Calculated properties

- orthorhombic PdIr5 (Cmmm): DFT (r2SCAN) imaginary part of the dielectric constant due to interband transitions at 0.5 eV 212, imaginary part of the dielectric constant due to interband transitions at 0.75 eV 150, imaginary part of the dielectric constant due to interband transitions at 1 eV 83, imaginary part of the dielectric constant due to interband transitions at 1.25 eV 56, imaginary part of the dielectric constant due to interband transitions at 1.5 eV 47, imaginary part of the dielectric constant due to interband transitions at 2 eV 35
- tetragonal Ag2HgI4 (silver mercuric iodide) (I-4): r2SCAN shifted to the HSE06 gap + SOC real part of the refractive index at 589 nm with the electric field perpendicular to c 2.58, c-axis refractive index at 589 nm 2.60
- monoclinic Sn4SeBr6 (Cm): r2SCAN+rVV10 average volume per atom 30.6 Å3/atom
- triclinic Ti2RbBr8 (P-1): hybrid DFT (HSE06) calculated lowest direct bandgap 0.45 eV
- triclinic C28H34N4O2 (P-1): r2SCAN+rVV10 formation energy per atom -0.13 eV per atom
- monoclinic SnPtSb (P21/c): DFT (r2SCAN) lightness (L*) 77, CIELAB red-green coordinate a* -1, CIE 1976 b* coordinate -5, C*ab 5
- hexagonal Tb3WO9B (P63): DFT (r2SCAN) electron DOS mass mde 2.8 mₑ, CB effective density of states at 300 K 1.2e+20 cm^-3, energy offset of the second conduction band from the first 0.21 eV, valence-band hole effective mass 3.4 mₑ, density of states effective mass of holes 6.4 mₑ, effective density of states at the valence band edge at 300 K 4.1e+20 cm^-3
- Pb2TiO4 (Pnma): hybrid DFT (HSE06) calculated energy gap 3.50 eV